Computed values

Q: What does DFT (r2SCAN) give for hexagonal Hf5Sn2B8 [P-6m2]?
A: The bulk elastic modulus is 163 GPa.

Task: estimate the DFT (r2SCAN) result for hexagonal HfPd3 [P63/mmc].
Answer: volume per atom 16 Å3/atom

Task: estimate the DFT (r2SCAN) result for the He interstitial in cubic ScCu4Au [F-43m] (remark: in a cell of 24 atoms).
Answer: E_bind (single He interstitial) -3.04 eV and lattice volume expansion due to a single helium interstitial 9.8 Å³

Q: What does r2SCAN+rVV10 give for the (331) surface of cubic PrRhTe [F-43m] (remark: may be polar)?
A: The surface energy σ is 1.2 J m-2.

Q: What does DFT (r2SCAN) give for AgIr(SO4)2 [C2/m]?
A: The enthalpy of formation is -1.1 eV atom⁻¹.

Task: estimate the r2SCAN+rVV10 result for the (210) surface of tetragonal Ag8PbMg25In6Te40 [P-4].
Answer: surface energy σ 0.5 J m-2

Q: What does DFT (r2SCAN) give for the (0001) surface of Hf7B10N2 [P-6m2]?
A: The work function φ is 4.2 eV.

Task: estimate the DFT (PBEsol) result for rhombohedral Pb4PtIr3O14 [R-3m].
Answer: modulus of rigidity 92 GPa and modulus of elasticity 233 GPa

Task: estimate the DFT (r2SCAN) result for YCo4B4 [P42/nmc].
Answer: computed E_gap 0.0 eV

Q: What does DFT (r2SCAN) give for the (10-12) surface of Ta3SiC2 [P63/mmc]?
A: The surface energy σ is 2.0 J m-2.

Q: What does vdW-DF-cx give for monoclinic Bi3SbSe4S4 [Cm]?
A: The enthalpy of formation is -0.3 eV atom⁻¹.

Q: What does hybrid DFT (HSE06) give for monoclinic ordered ZnSe0.125S0.875 [Pm]?
A: The computed electronic band gap Eg with SOC included is 3.06 eV.